{"formula": "TbTc2", "sg": "P63/mmc", "case": "(0001) surface, ending in Tc over Tb and, on the other side, ending in Tb over 3 Tc", "xc": "r2SCAN", "surface energy averaged over both terminations [J/m2]": 1.95, "mean direction-averaged surface stress (tensile positive) [N/m]": 2.8}
{"formula": "Al16Rh7Zr6(110) slab", "sg": "Fm-3m", "case": "top layer a half-occupied layer of Al, then 2 Zr and, on the other side, top layer a half-occupied layer of Al, then Zr2Rh3Al8", "xc": "r2SCAN", "surface energy averaged over both terminations [J/m2]": 1.97, "mean direction-averaged surface stress (tensile positive) [N/m]": 2.1}
{"formula": "InIr2RhMg2Y3(011) slab", "sg": "Amm2", "case": "top layer In, then YMgRh and, on the other side, top layer Ir, then Y", "xc": "r2SCAN", "surface energy averaged over both terminations [J/m2]": 1.32, "mean direction-averaged surface stress (tensile positive) [N/m]": 1.1}
{"formula": "CuMn3Ca2Ge4(100) slab", "sg": "P-4m2", "case": "top layer CaMnCuGe2, then CaMn2Ge2 and, on the other side, top layer CaMn2Ge2, then CaMnCuGe2", "xc": "r2SCAN", "surface energy averaged over both terminations [J/m2]": 1.30, "mean direction-averaged surface stress (tensile positive) [N/m]": 0.3}
{"formula": "Al2Sc6O(100) slab", "sg": "Fm-3m", "case": "top layer Sc2Al2, then Sc4O and, on the other side, top layer Sc4O, then Sc2Al2", "xc": "r2SCAN", "surface energy averaged over both terminations [J/m2]": 1.30, "mean direction-averaged surface stress (tensile positive) [N/m]": 1.6}
{"formula": "Pd6MnMg(114) slab", "sg": "I4mm", "case": "top layer Pd6MnMg, then Pd6MnMg", "xc": "r2SCAN", "surface energy averaged over both terminations [J/m2]": 1.43, "mean direction-averaged surface stress (tensile positive) [N/m]": 1.6}
{"formula": "omega-zirconium(10-10) slab", "sg": "P6/mmm", "case": "top layer Zr, then Zr", "xc": "r2SCAN", "surface energy averaged over both terminations [J/m2]": 2.05, "mean direction-averaged surface stress (tensile positive) [N/m]": 1.4, "experiment": "Zr (α (hcp), P63/mmc): mean surface energy 1.9 J/m²"}
{"formula": "UB12 (uranium dodecaboride)", "sg": "Fm-3m", "case": "(100)-oriented surface, top layer UB4, then 4 B and, on the other side, top layer 4 B, then 4 B", "xc": "r2SCAN", "surface energy averaged over both terminations [J/m2]": 3.06, "mean direction-averaged surface stress (tensile positive) [N/m]": 1.7}
{"formula": "V3TiO9(110) slab", "sg": "C2/c", "case": "top layer O, then O, O and V and, on the other side, top layer V, then O", "xc": "r2SCAN", "surface energy averaged over both terminations [J/m2]": 0.61, "mean direction-averaged surface stress (tensile positive) [N/m]": 0.2}
{"formula": "Zr5Sn3Si", "sg": "P63/mcm", "case": "(0001) surface, ending in ZrSi (out of Zr2Si) over Zr3Sn3 and, on the other side, ending in Zr (out of Zr2Si) over Zr3Sn3", "xc": "r2SCAN", "surface energy averaged over both terminations [J/m2]": 1.73, "mean direction-averaged surface stress (tensile positive) [N/m]": 0.9}
{"formula": "CdCu2SiTe2S2(110) slab", "sg": "C2", "case": "top layer a half-occupied layer of Cd, then Te and, on the other side, top layer a half-occupied layer of Cd, then S", "xc": "r2SCAN", "surface energy averaged over both terminations [J/m2]": 0.42, "onset of empty surface states below the bulk CB edge [eV]": 0.21, "mean direction-averaged surface stress (tensile positive) [N/m]": 0.1}
{"formula": "Ir3La2Ge5(110) slab", "sg": "Ibam", "case": "top layer a half-occupied layer of La, then Ge and, on the other side, top layer a half-occupied layer of La, then 2 Ge", "xc": "r2SCAN", "surface energy averaged over both terminations [J/m2]": 1.39, "mean direction-averaged surface stress (tensile positive) [N/m]": 0.7}
{"formula": "Hg2Ge2As3P(001) slab", "sg": "C2", "case": "top layer a half-occupied layer of As, then Hg", "xc": "r2SCAN+rVV10", "surface energy averaged over both terminations [J/m2]": 0.66, "mean direction-averaged surface stress (tensile positive) [N/m]": 1.7}
{"formula": "Al3Cu2Ca2(001) slab", "sg": "C2/m", "case": "top layer Al, then Cu and, on the other side, top layer Cu, then Ca", "xc": "r2SCAN", "surface energy averaged over both terminations [J/m2]": 1.17, "mean direction-averaged surface stress (tensile positive) [N/m]": 0.6}
{"formula": "Sn2Cd2Sb3As(100) slab", "sg": "C2", "case": "top layer 2 Sb, then CdSn and, on the other side, top layer CdSn, then SbAs", "xc": "r2SCAN+rVV10", "surface energy averaged over both terminations [J/m2]": 0.70, "mean direction-averaged surface stress (tensile positive) [N/m]": 0.7}
{"formula": "GaBaN(20-1) slab", "sg": "C2/m", "case": "top layer a half-occupied layer of Ba, then Ga and, on the other side, top layer a half-occupied layer of Ba, then Ba", "xc": "r2SCAN", "surface energy averaged over both terminations [J/m2]": 0.89, "mean direction-averaged surface stress (tensile positive) [N/m]": 0.1}